Simulation summary

GGA-PBEsol predicts that Sn substituting for Ti at the (011) twin boundary in C54 TiSi2 (one solute atom per 1.13 nm², with a the shortest axis and c the longest) (remark: not checked against measurements) has a minimum segregation energy over all sites, relative to a substitutional site in bulk TiSi2 (negative if bound) of -0.97 eV.